DFT results

Compound & Space group & System & Functional & Result \\
\hline
W$_{2}$Mo$_{2}$S$_{3}$Se$_{5}$ & P3m1 & at 8 GPa & PBE+D3(BJ) & a 3.158 Å; lattice constant c 23.64 Å; density 8.545 g cm⁻³; mean nearest-neighbour distance 2.442 Å; shortest bond length from W to its first coordination sphere 2.389 Å; longest W bond length in the first coordination shell 2.509 Å \\
ordered PbGe$_{0.5}$Si$_{2.5}$ & Cmm2 & on the lattice of Sn2GeSi5 & DFT-r2SCAN & near-Fermi-level density of states (DOS, window half-width ≈ 0.2 eV) 0.033 states/eV per atom \\